Computed values

Task: estimate the r2SCAN on HSE06 geometries result for a W-for-Hf substitution in o-HfO2 (space group Pca21) (charge +1, spin 1/2, about C1 symmetry, nucleus: W with 7 O at 1.93 to 2.20 Å, part of the defect and with the most spin) (remark: the electron may be partly the host's own).
Answer: net unpaired spin inside the atomic Voronoi polyhedron 0.741 electrons

Task: estimate the DFT-HSE06 result for a N–vacancy defect pair (N_C–V_Si) in 3C-SiC (space group F-43m) (3C polytype, charge -1, spin 1, about C3v symmetry, nucleus: Si with 4 C at 1.88 to 1.89 Å, 4.66 Å from the atom with the most spin, mean of 6 alike).
Answer: net unpaired spin inside the atomic Voronoi polyhedron 0.004 electrons, p-orbital spin population in the atom's PAW sphere 0.002 electrons and d-projected spin magnetization within the atom's PAW sphere 0.001 electrons